Task: estimate the PBEsol on rescaled r2SCAN geometries result for decohesion at a (111) layer of silver atoms substituting for iridium in Ir (No. 225) (3.91 Ag per nm² or 1 per 4 primitive cells of the plane, neutral cell, cut between atomic planes 2.22 Å apart) (remark: not checked against measurements).
Answer: W_sep(with Ag) − W_sep(pure) per Ag atom for rigid cleavage -0.84 eV, maximum traction under rigid separation (estimated at the r2SCAN peak-traction opening) 39.2 GPa and relative change in peak traction compared with the pure crystal, estimated at the r2SCAN peak opening -12.3 %

Task: estimate the r2SCAN on r2SCAN+rVV10 geometries result for the reaction Ge-Ge + H2 → Ge-H + H-Ge of one molecule with one Ge-Ge bond in amorphous GeSe network (at one 2.72 Å bond picked as typical, with the attacked Ge bonded to 2 Se and 1 Ge, and the leaving Ge to 2 Se and 2 Ge at angles of 114°, 115° and 127° to the bond) (remark: not checked against measurements; a learned potential made the glass).
Answer: energy of the pre-reaction complex relative to the gas-phase molecule and the bare glass 0.11 eV